{"compound": "a-SiO2 with a surface OH coverage of 4.1 per nm²", "system": "reaction O-H* + Hf(MeCp)2Me(OMe) → O-Hf(MeCp)2(OMe)* + CH4 (Hf(MeCp)2Me(OMe) = methoxo(methyl)bis(methylcyclopentadienyl)hafnium) at a full inhibitor layer of (dimethylamino)trimethylsilane (bound by SiMe3(NMe2) + H* → SiC3H9* + C2H7N; 2.8 per nm²), less one molecule per cell,, A = 1.45 nm², P = 10 Pa", "method": "transition-state theory on optB88-vdW//r2SCAN+rVV10", "remark": "not checked against measurements; one patch of a glass that a learned potential made; the slab has a lower form; with estimated vibrations", "log10 of the net rate per site in s⁻¹ at 150 °C, ignoring competing reactions": -5.9, "log10 of the net rate per site in s⁻¹ at 250 °C, ignoring competing reactions": -5.4, "log10 of the net rate per site in s⁻¹ at 350 °C, ignoring competing reactions": -5.2}